Calculated properties

## amorphous-phase Ga2O3, O atom (bonded to 4 Ga; 2.48 Å from the defect) at an O vacancy (charge 0; the missing O was bonded to 3 Ga; nearest metals Ga at 1.6 Å, Ga at 1.7 Å, Ga at 1.8 Å, Ga at 3.2 Å and Ga at 3.4 Å)
LAK on r2SCAN geometries results
remark: such values missed their lab check; a learned potential made the glass
¹⁷O QCC (C_Q): -1.76 MHz

## amorphous In-Ga-Zn oxide (In:Ga:Zn = 1:4:1), O atom (bonded to 3 Ga; 3.74 Å from the defect) at an O vacancy (charge 0; the missing O was bonded to 3 In and 1 Ga; nearest metals Ga at 1.6 Å, In at 1.8 Å, In at 2.6 Å, In at 2.7 Å and Ga at 3.2 Å)
HSE06 on r2SCAN geometries results
remark: such values missed their lab check; a learned potential made the glass
¹⁷O QCC (C_Q): 4.22 MHz

## indium gallium oxide (amorphous, 1 In per 5 Ga), O atom (bonded to 3 Ga; 2.84 Å from the defect) at an O vacancy with two H 4.2 and 7.2 Å away (charge +2; as one H on metal and a hydroxyl; the missing O was bonded to 3 Ga; the metals nearest to the vacant site are Ga at 1.9 Å, Ga at 2.2 Å, Ga at 2.3 Å, Ga at 3.0 Å and Ga at 3.0 Å)
HSE06 on r2SCAN geometries results
remark: such values missed their lab check; a learned potential made the glass
¹⁷O QCC (C_Q): 5.78 MHz

## gallium zinc oxide (amorphous, 1 Ga per 5 Zn), O atom (bonded to 4 Zn at 1.94 to 2.12 Å), non-defective cell, melt-quench realization 7
DFT-r2SCAN results
remark: such values missed their lab check; a learned potential made the glass
¹⁷O QCC (C_Q): -2.41 MHz
η_Q: 0.44

## amorphous In-Ga oxide (In:Ga = 1:2), O atom (bonded to 2 In and 1 Ga; to 1 In and 2 Ga without the defect; 3.31 Å from the defect) at an O vacancy (charge +2; the missing O was bonded to 3 In and 1 Ga; nearest metals Ga at 2.3 Å, In at 2.3 Å, In at 2.4 Å, In at 2.7 Å and Ga at 2.9 Å)
HSE06 on r2SCAN geometries results
remark: such values missed their lab check; a learned potential made the glass
¹⁷O QCC (C_Q): 3.10 MHz

## indium zinc oxide (amorphous, 1 In per 2 Zn), O atom (bonded to 4 Zn; 3.79 Å from the defect) at an O vacancy (charge 0; the missing O was bonded to 1 In and 3 Zn; nearest metals Zn at 1.6 Å, In at 1.6 Å, Zn at 2.2 Å, Zn at 2.8 Å and In at 3.3 Å)
LAK on r2SCAN geometries results
remark: such values missed their lab check; a learned potential made the glass; it may ionize in a larger cell
¹⁷O QCC (C_Q): 1.73 MHz

## indium gallium oxide (amorphous, 2 In per 1 Ga), O atom (bonded to 3 Ga; 3.96 Å from the defect) at interstitial H (charge -1; as H on metal; nearest metals Ga at 1.6 Å, In at 2.5 Å, In at 2.8 Å, In at 3.0 Å and Ga at 3.2 Å)
DFT-r2SCAN results
remark: such values missed their lab check; a learned potential made the glass; usually not the lowest form at this charge
¹⁷O QCC (C_Q): 5.32 MHz
η_Q: 0.34

## amorphous multicomponent oxide with In, Ga and Zn cations in a mole ratio of 1:2:1, O atom (bonded to 2 Ga and 1 Zn; 1.76 Å from the defect) at interstitial H (charge +1; as a hydroxyl; nearest metals Ga at 2.4 Å, Ga at 2.8 Å, Ga at 2.8 Å, Zn at 2.8 Å and Ga at 2.9 Å)
DFT-r2SCAN results
remark: such values missed their lab check; a learned potential made the glass; includes a lasting rearrangement of the glass; the sign means little, as η is near 1
¹⁷O QCC (C_Q): 3.72 MHz
η_Q: 0.98

## a-InGaZnO4 (low density, 5.53 g/cc), O atom (bonded to 3 In; 2.94 Å from the defect) at an O vacancy with one H 3.2 Å away (charge -1; as H on metal; the missing O was bonded to 3 In and 1 Ga; the metals nearest to the vacant site are Zn at 1.4 Å, In at 1.8 Å, In at 2.3 Å, Ga at 3.0 Å and Ga at 3.5 Å)
LAK on r2SCAN geometries results
remark: such values missed their lab check; a learned potential made the glass; metals trap two of the electrons, and in HSE06 such forms are almost never as stable as charge +1; includes a lasting rearrangement of the glass
¹⁷O QCC (C_Q): 4.75 MHz

## amorphous In-Ga-Zn oxide (In:Ga:Zn = 3:1:1), O atom (bonded to 2 In and 2 Zn at 1.95 to 2.22 Å), defect-free, quenched sample 7
DFT-r2SCAN results
remark: such values missed their lab check; a learned potential made the glass; the sign means little, as η is near 1
¹⁷O QCC (C_Q): -2.47 MHz
η_Q: 0.91

## amorphous multicomponent oxide with In, Ga and Zn cations in a mole ratio of 2:1:3, O atom (bonded to 1 In, 1 Ga and 1 Zn; 3.81 Å from the defect) at an O vacancy (charge 0; the missing O was bonded to 3 In and 1 Zn; nearest metals Zn at 1.9 Å, In at 1.9 Å, In at 2.1 Å, In at 2.3 Å and Ga at 3.3 Å)
HSE06 on r2SCAN geometries results
remark: such values missed their lab check; a learned potential made the glass
¹⁷O QCC (C_Q): 5.26 MHz

## gallium zinc oxide (amorphous, 2 Ga per 1 Zn), O atom (bonded to 2 Ga and 1 Zn; 3.05 Å from the defect) at interstitial H (charge -1; as H on metal; nearest metals Ga at 1.6 Å, Zn at 1.8 Å, Zn at 3.0 Å, Ga at 3.4 Å and Ga at 3.4 Å)
DFT-r2SCAN results
remark: such values missed their lab check; a learned potential made the glass; usually not the lowest form at this charge
¹⁷O QCC (C_Q): 5.05 MHz
η_Q: 0.84

## gallium zinc oxide (amorphous, 1 Ga per 2 Zn), O atom (bonded to 1 Ga and 2 Zn at 1.81 to 1.95 Å), non-defective cell, melt-quench realization 3
HSE06 on r2SCAN geometries results
remark: such values missed their lab check; a learned potential made the glass
¹⁷O QCC (C_Q): 5.61 MHz

## amorphous In-Ga-Zn oxide (In:Ga:Zn = 5:1:6), O atom (bonded to 2 In and 1 Zn; to 3 In and 1 Zn without the defect; 3.37 Å from the defect) at interstitial H (charge +1; as a hydroxyl; nearest metals In at 2.6 Å, In at 2.6 Å, Zn at 2.7 Å, Zn at 2.7 Å and In at 3.0 Å)
DFT-r2SCAN results
remark: such values missed their lab check; a learned potential made the glass
¹⁷O QCC (C_Q): 1.26 MHz
η_Q: 0.70

## amorphous multicomponent oxide with In, Ga and Zn cations in a mole ratio of 3:2:1, O atom (bonded to 2 In, 1 Ga and 1 Zn; 3.89 Å from the defect) at interstitial H (charge -1; as a hydroxyl; nearest metals Ga at 2.3 Å, Ga at 2.5 Å, In at 2.6 Å, In at 3.1 Å and In at 3.2 Å)
DFT-r2SCAN results
remark: such values missed their lab check; a learned potential made the glass; metals trap two of the electrons, and in HSE06 such forms are almost never as stable as charge +1; includes a lasting rearrangement of the glass
¹⁷O QCC (C_Q): -3.41 MHz
η_Q: 0.50

## amorphous Ga-Zn oxide (Ga:Zn = 1:1), O atom (bonded to 1 Ga and 3 Zn; 3.74 Å from the defect) at interstitial H (charge -1; as a hydroxyl; nearest metals Zn at 2.4 Å, Zn at 2.5 Å, Ga at 2.6 Å, Ga at 2.7 Å and Zn at 2.7 Å)
LAK on r2SCAN geometries results
remark: such values missed their lab check; a learned potential made the glass; metals trap two of the electrons; includes a lasting rearrangement of the glass; the sign means little, as η is near 1
¹⁷O QCC (C_Q): -2.35 MHz

## gallium zinc oxide (amorphous, 5 Ga per 1 Zn), O atom (bonded to 3 Ga; 3.25 Å from the defect) at interstitial H (charge -1; as a hydroxyl; nearest metals Zn at 2.3 Å, Ga at 2.3 Å, Ga at 2.4 Å, Ga at 2.7 Å and Ga at 3.0 Å)
LAK on r2SCAN geometries results
remark: such values missed their lab check; a learned potential made the glass; metals trap two of the electrons; includes a lasting rearrangement of the glass
¹⁷O QCC (C_Q): 5.03 MHz

## amorphous multicomponent oxide with In, Ga and Zn cations in a mole ratio of 2:3:1, O atom (bonded to 1 In, 1 Ga and 1 Zn; 2.51 Å from the defect) at an O vacancy holding one H (charge -1; as H on metal; the missing O was bonded to 1 In, 1 Ga and 1 Zn; nearest metals In at 1.8 Å, Zn at 2.1 Å, Ga at 2.3 Å, In at 3.2 Å and In at 3.3 Å)
HSE06 on r2SCAN geometries results
remark: such values missed their lab check; a learned potential made the glass; it may ionize in a larger cell; metals trap two of the electrons, and in HSE06 such forms are almost never as stable as charge +1; includes a lasting rearrangement of the glass; the sign means little, as η is near 1
¹⁷O QCC (C_Q): -3.52 MHz

## indium gallium oxide (amorphous, 3 In per 1 Ga), O atom (bonded to 1 In and 2 Ga; 3.29 Å from the defect) at an O vacancy holding one H (charge +1; as H on metal; the missing O was bonded to 3 In and 1 Ga; nearest metals In at 2.0 Å, In at 2.4 Å, Ga at 2.5 Å, In at 2.6 Å and In at 2.8 Å)
HSE06 on r2SCAN geometries results
remark: such values missed their lab check; a learned potential made the glass; includes a lasting rearrangement of the glass
¹⁷O QCC (C_Q): 5.87 MHz

## amorphous In-Zn oxide (In:Zn = 2:1), O atom (bonded to 2 In and 2 Zn; 2.98 Å from the defect) at interstitial H (charge -1; as a hydroxyl; nearest metals Zn at 2.4 Å, In at 2.6 Å, In at 2.7 Å, Zn at 2.8 Å and In at 2.9 Å)
HSE06 on r2SCAN geometries results
remark: such values missed their lab check; a learned potential made the glass; it may ionize in a larger cell; metals trap two of the electrons, and in HSE06 such forms are almost never as stable as charge +1; includes a lasting rearrangement of the glass
¹⁷O QCC (C_Q): 1.58 MHz

## amorphous multicomponent oxide with In, Ga and Zn cations in a mole ratio of 4:1:1, O atom (bonded to 4 In at 2.08 to 2.32 Å), non-defective cell, melt-quench realization 6
HSE06 on r2SCAN geometries results
remark: such values missed their lab check; a learned potential made the glass
¹⁷O QCC (C_Q): 2.36 MHz

## amorphous In-Zn oxide (In:Zn = 5:1), O atom (bonded to 2 In and 1 Zn at 1.93 to 2.11 Å), defect-free, quenched sample 7
DFT-r2SCAN results
remark: such values missed their lab check; a learned potential made the glass
¹⁷O QCC (C_Q): 5.62 MHz
η_Q: 0.21

## amorphous In-Ga-Zn oxide (In:Ga:Zn = 2:1:2), O atom (bonded to 2 In, 1 Ga and 1 Zn; 3.09 Å from the defect) at interstitial H (charge -1; as a hydroxyl; nearest metals Zn at 2.4 Å, In at 2.5 Å, Zn at 2.6 Å, Zn at 3.0 Å and In at 3.0 Å)
HSE06 on r2SCAN geometries results
remark: such values missed their lab check; a learned potential made the glass; it may ionize in a larger cell; metals trap two of the electrons, and in HSE06 such forms are almost never as stable as charge +1; includes a lasting rearrangement of the glass
¹⁷O QCC (C_Q): 3.64 MHz

## indium zinc oxide (amorphous, 1 In per 5 Zn), O atom (bonded to 1 In and 3 Zn; 3.73 Å from the defect) at an O vacancy (charge +2; the missing O was bonded to 2 In and 2 Zn; nearest metals In at 2.2 Å, Zn at 2.2 Å, In at 2.4 Å, Zn at 2.5 Å and Zn at 3.2 Å)
DFT-r2SCAN results
remark: such values missed their lab check; a learned potential made the glass; the structure isn't a minimum in HSE06
¹⁷O QCC (C_Q): 1.88 MHz
η_Q: 0.37

## amorphous multicomponent oxide with In, Ga and Zn cations in a mole ratio of 1:3:6, O atom (neighbours Ga at 1.81 Å (which has 4 O), Zn at 1.89 Å (4 O), Zn at 1.93 Å (3 O); 3.2 Å from the defect) at an O vacancy holding one H (charge -1; as H on metal; the missing O was bonded to 1 Ga and 3 Zn; nearest metals Zn at 1.7 Å, Ga at 1.8 Å, Zn at 2.1 Å, Zn at 2.1 Å and Ga at 3.4 Å)
DFT-r2SCAN results
remark: such values missed their lab check; a learned potential made the glass; it may ionize in a larger cell; metals trap two of the electrons, and in HSE06 such forms are almost never as stable as charge +1
¹⁷O QCC (C_Q): 5.12 MHz
η_Q: 0.75

## indium gallium oxide (amorphous, 1 In per 1 Ga), O atom (bonded to 3 In; 3.12 Å from the defect) at an O vacancy holding one H (charge +1; as H on metal; the missing O was bonded to 2 In and 1 Ga; nearest metals Ga at 1.7 Å, In at 2.2 Å, In at 2.3 Å, In at 3.6 Å and In at 3.7 Å)
DFT-r2SCAN results
remark: such values missed their lab check; a learned potential made the glass
¹⁷O QCC (C_Q): 5.83 MHz
η_Q: 0.37

## amorphous In-Ga-Zn oxide (In:Ga:Zn = 3:1:2), O atom (bonded to 3 In and 1 Zn; 2.38 Å from the defect) at an O vacancy (charge 0; the missing O was bonded to 2 In, 1 Ga and 1 Zn; nearest metals In at 1.7 Å, Ga at 1.8 Å, In at 2.7 Å, Zn at 2.7 Å and Ga at 3.6 Å)
DFT-r2SCAN results
remark: such values missed their lab check; a learned potential made the glass; the sign means little, as η is near 1
¹⁷O QCC (C_Q): 1.32 MHz
η_Q: 0.96